Simulation summary

With r²SCAN+rVV10 and r²SCAN, we obtain for Cs5SiP3 (Pnma) a conduction-band polaron mass of 3.3 m_e.
Calculations on CuCo4InSe8 (F-43m) with r2SCAN yield a conduction-band polaron mass of 0.56 m_e and a hole effective mass including the polaron correction of 2.5 m_e.
With r²SCAN+rVV10 and r²SCAN, we obtain for TeSe4 (Cc) a conduction-band polaron mass of 1.7 m_e.
With r2SCAN, we obtain for Cu2CdO4 (I41/a) a conduction-band polaron mass of 2.3 m_e.
Calculations on Bi6WO12 (R-3) with r2SCAN yield a conduction-band polaron mass of 1.7 m_e.
Calculations on Hf3O3N2 (Cm) with r2SCAN yield a conduction-band polaron mass of 2.4 m_e.
Calculations on changchengite (BiIrS) with r2SCAN yield a conduction-band polaron mass of 0.53 m_e.
With r2SCAN, we obtain for Li5ReO6 (C2/m) a conduction-band polaron mass of 4.4 m_e.
Calculations on tungsten dioxydichloride (Pmc21) with r²SCAN+rVV10 and r²SCAN yield a conduction-band polaron mass of 1.4 m_e.
With r²SCAN+rVV10 and r²SCAN, we obtain for YInS3 (P21/m) a conduction-band polaron mass of 1.2 m_e.
With r²SCAN+rVV10 and r²SCAN, we obtain for TiSnO3 (P21/m) a conduction-band polaron mass of 14 m_e and a hole effective mass including the polaron correction of 2.7 m_e.
With r²SCAN+rVV10 and r²SCAN, we obtain for montroydite (mercury oxide) (Pnma) a conduction-band polaron mass of 1.9 m_e and a hole effective mass including the polaron correction of 2.1 m_e.
Calculations on strontium thiogallate (Fddd) with r2SCAN yield a conduction-band polaron mass of 1.1 m_e and a hole effective mass including the polaron correction of 1.9 m_e.
With r2SCAN, we obtain for La3BiO3 (C2/m) a conduction-band polaron mass of 1.5 m_e.
With r2SCAN, we obtain for Sr4PtZr3O12 (P-1) a conduction-band polaron mass of 1.0 m_e.
Calculations on Ca2MgWO6 (P21/c) with r2SCAN yield a conduction-band polaron mass of 4.6 m_e.
With r2SCAN, we obtain for Bi4V2O11 (Cm) a conduction-band polaron mass of 5.2 m_e.
Calculations on VFe4AlSi2 (R-3m) with r2SCAN yield a conduction-band polaron mass of 3.8 m_e.
Calculations on Er2Ti2O7 (Fd-3m) with r2SCAN yield a conduction-band polaron mass of 2.6 m_e.
Calculations on BaLaGaO4 (P212121) with r2SCAN yield a conduction-band polaron mass of 1.8 m_e.
Calculations on Sb2Si3O9 (P63/m) with r²SCAN+rVV10 and r²SCAN yield a conduction-band polaron mass of 4.5 m_e.
With r²SCAN+rVV10 and r²SCAN, we obtain for SnICl (Pnma) a conduction-band polaron mass of 1.4 m_e.
With r²SCAN+rVV10 and r²SCAN, we obtain for YSbS3 (P21/m) a conduction-band polaron mass of 1.2 m_e.
With r2SCAN, we obtain for Li2NbO3 (C2/m) a conduction-band polaron mass of 4.5 m_e.